[PET-OMat-S+D3(BJ) (machine-learned potential)] CdGa2GeAs4 (I-42m): lowest optical phonon at the zone centre (negative if imaginary) = 43.03 cm⁻¹
[PBEsol] Sc5Hf3C8 (R-3m): lowest optical phonon at the zone centre (negative if imaginary) = 142.5 cm⁻¹
[SevenNet-0 (machine-learned potential)] ZnPb2Sn2Te5 (R3m): lowest optical phonon at the zone centre (negative if imaginary) = -34.59 cm⁻¹
[PBEsol] K2UO4 (Cmmm): lowest optical phonon at the zone centre (negative if imaginary) = 65.53 cm⁻¹, mean electronic relative permittivity = 2.962, long-wavelength refractive index (mean over directions) = 1.721
[MACE-MPA-0 (machine-learned potential)] Hf3Co2Ir2Si5 (Pmm2): lowest optical phonon at the zone centre (negative if imaginary) = 65.02 cm⁻¹
[vdW-DF-cx] Ca6SO2I6 (P-31m): lowest optical phonon at the zone centre (negative if imaginary) = 42.55 cm⁻¹
[PET-OMat-S+D3(BJ) (machine-learned potential)] Hf3SnS7Se (P3m1): lowest optical phonon at the zone centre (negative if imaginary) = 18.05 cm⁻¹
[r2SCAN] Mg2CdHg3O6 (C2/m): lowest optical phonon at the zone centre (negative if imaginary) = 69.01 cm⁻¹
[PBEsol] CrCo3 (Pmmm): lowest optical phonon at the zone centre (negative if imaginary) = 157.4 cm⁻¹
[optB88-vdW] ordered In0.5Ga0.5As (P3m1), lattice fixed to that of InGaP2: lowest optical phonon at the zone centre (negative if imaginary) = 40.36 cm⁻¹
[r2SCAN] Ba3ScPt4 (P4/mmm): lowest optical phonon at the zone centre (negative if imaginary) = 25.80 cm⁻¹
[MACE-MPA-0 (machine-learned potential)] TaTi7N4 (P3m1): lowest optical phonon at the zone centre (negative if imaginary) = 35.66 cm⁻¹